DFT results

Compound & Space group & Case & Theory & Result \\
\hline
Ga$_{2}$InSbAs$_{4}$ & Pmm2, #25 & in the unit cell of InGa$_{2}$AlAs$_{4}$ & DFT (r2SCAN) & lowest zone-centre optic mode frequency (negative when imaginary) -59.60 1/cm \\
CaC$_{2}$-II & C2/c, #15 & - & DFT (r2SCAN) & Debye temperature (elastic) 384.9 K \\
Pt$_{8}$Co & I4/mmm, #139 & -0.75% equibiaxial strain in (001) & DFT (PBEsol) & mean density of states in a window of roughly ±0.2 eV centred on E$_{F}$ 1.367 states/eV per atom; spin polarization around the Fermi energy -33.43 %; largest on-site spin moment 2.106 μ_B; strain-induced change in total energy 1.491 meV atom⁻¹; average in-plane stress (σ$_{xx}$ + σ$_{yy}$)/2 (tensile > 0) -2.362 GPa \\
WMoSi2 & P-6m2 & - & BEEF-vdW & V/N 15.0 Å^3/atom \\
In8P7As & F-43m & - & r²SCAN+D4 & directionally averaged hole effective mass (harmonic mean) 0.154 m_0 \\
TiBaAs$_{2}$ & P6$_{3}$/mmc, #194 & - & PBEsol+DMFT & largest long-lived d-shell local moment in the paramagnetic state 0.000 μ_B; largest instantaneous d-shell moment m$_{inst}$ 1.492 μ_B; m*/m$_{band}$ 1.093 \\
InZr$_{4}$C$_{2}$Se & P$\bar{6}$m2, #187 & - & DFT (r2SCAN) & V/N 17.5 Å^3/atom \\
WZrN & P31m, #157 & in the unit cell of TiWN & DFT (r2SCAN) & mean density of states in a window of roughly ±0.2 eV centred on E$_{F}$ 0.270 states/eV per atom \\
LiKTe & Pnma, #62 & - & r²SCAN+SOC & heat of formation -1.23 eV atom⁻¹ \\
Nb2P3 & P-6m2 & - & DFT (PBEsol) & lowest zone-centre optic mode frequency (negative when imaginary) 137.1 1/cm; e-ph resistivity at 300 K (I ∥ ab) 49.66 micro-ohm cm; c-axis electron-phonon resistivity at 300 K 48.59 micro-ohm cm; electron-phonon interaction constant lambda 0.403; conduction-electron mean free path at 300 K 4.715 nm \\
CuRh$_{2}$Hf & P4/mmm, #123 & - & DFT (r2SCAN) & heat of formation -0.69 eV atom⁻¹ \\
Rb$_{4}$H$_{3}$Cl & Pm$\bar{3}$m, #221 & - & PET-OMAD-S (machine-learned potential) & V/N 30.1 Å^3/atom \\